DFT results

According to DFT-r2SCAN, TaNiPd2 in I4/mmm has an E_form of -0.39 eV per atom.
At the r2SCAN+rVV10 level, Cs2C14Te3 in P-1 shows a volume per atom of 20.3 A^3/atom.
At the DFT-HSE06 level, HgAsO3I in P-1 shows a calculated lowest direct bandgap of 2.31 eV and a calculated Eg (with SOC) of 2.03 eV.
At the DFT-r2SCAN level, TlNdO3 in Ibca shows a G-modulus of 31 GPa and an E-modulus of 85 GPa.
At the DFT-r2SCAN level, Ca4La4IrPd31Al8 in Pmmm (remark: the magnetic order is undecided) shows a net spin moment of 0.00 μB per atom.
At the DFT-r2SCAN level, VFe3Co4 in R-3m shows a decomposition energy (negative if stable) of 32 meV/atom.
At the DFT-r2SCAN level, the (0001) surface of CoNi6N in R-3 shows a surface formation energy of 2.00 J m-2.
According to r2SCAN+U, the (011) surface of GeMoO4 in P2_1/c has a surface formation energy of 1.02 J m-2.
At the DFT-r2SCAN level, LiIrSi2 in Cmcm shows an E_form of -0.55 eV per atom.
According to DFT-HSE06, 6H-SrMnO3 in P6_3/mmc has a maximum on-site magnetic moment of 2.53 Bohr magnetons, a saturation magnetization of 0.00 T and a lowest energy among non-FM spin configurations, referenced to FM of -74 meV per magnetic atom. As measured, SrMnO3 (cubic, Pm-3m) has an ordered moment of 2.6 μB (for Mn, 77 K).
At the DFT-r2SCAN level, Zr3O in R-3 shows an E_form of -1.50 eV per atom.
According to r2SCAN+rVV10, LiCa2I2Cl2F in P-1 has an E_form of -2.46 eV per atom.
At the r2SCAN+D4 level, NbVO2(AsO4)2 in P4/n shows a ρ of 4.53 g/cc and a decomposition energy (negative if stable) of 18 meV/atom.
At the PBE0 level, NaAcN2H2 in C2/m shows a volume per atom of 13.5 A^3/atom.
At the DFT-HSE06 level, CsAuIn2S4 in P-3m1 shows a calculated bandgap energy of 2.43 eV.
According to DFT-r2SCAN, the (0001) surface of Hf2Zr5B4N4 in P6_3/mmc has a surface formation energy of 2.44 J m-2.
According to r2SCAN+rVV10, β-In2Se3 in R-3m has a ρ of 6.09 g/cc, a decomposition energy (negative if stable) of 14 meV/atom and an E_coh per atom of 3.34 eV per atom. As measured, In2Se3 (hexagonal) has a density of 5.8 g/cm³ (298 K). As measured, In2Se3 (phase not stated) has a cohesive energy of 3.05 eV per atom (heats of formation).
At the r2SCANh level, Cu12Hg5InSn5BSe18S6 in P1 shows a net spin moment of 0.00 μB per atom.
At the DFT-r2SCAN level, La2Sc2SnSiO in C2/m shows a G-modulus of 50 GPa and an E-modulus of 123 GPa.
According to r2SCAN+D4, LaHgSb in Cmcm has a volume per atom of 31.1 A^3/atom.
According to DFT-r2SCAN, Tl2S in P31m has a net spin moment of 0.00 μB per atom.
According to DFT-r2SCAN, Mo3Pt3C in C2/m has a volume per atom of 13.9 A^3/atom.
According to DFT-r2SCAN, Rb3W2O8 in C2/c has a ρ of 4.81 g/cc, a decomposition energy (negative if stable) of 100 meV/atom and an E_coh per atom of 5.33 eV per atom.
According to DFT-r2SCAN, LaMg2Ru3Si3 in P4/nmm has a ρ of 5.73 g/cc, a decomposition energy (negative if stable) of 77 meV/atom, an E_coh per atom of 5.09 eV per atom and a D(EF) of 0.39 per eV per atom.
According to DFT-r2SCAN, ScNb3O6 in P6_322 has a high-frequency dielectric constant ε∞ (r2SCAN) of 9.30.
At the DFT-r2SCAN level, Pt3Sn in I4/mmm shows a net spin moment of 0.00 μB per atom.
According to the study of a defect (r2SCAN, along one configuration coordinate), substitutional Na on the Sr site (NaSr) in Sr3SnTe4 in Cmmm has a room-temperature linewidth of the acceptor emission band of 0.31 eV and a total Huang-Rhys (HR) factor of the defect centre of 23.5.
According to r2SCAN+U, CrMoO4 in Cmmm has an E_form of -2.16 eV per atom.
At the DFT-HSE06 level, Rb6Mg2O5 in P42/mnm shows a net spin moment of 0.00 μB per atom.
According to DFT-PBEsol, MgSiTe3 in P-1 has an E_form of -0.29 eV per atom.
According to DFT-PBEsol, LiScIr4Si4 in P4/mmm has a calculated bandgap energy of 0.00 eV.
At the DFT-HSE06 level, Ag3SiTe3 in P-3 shows a calculated lowest direct bandgap of 1.31 eV.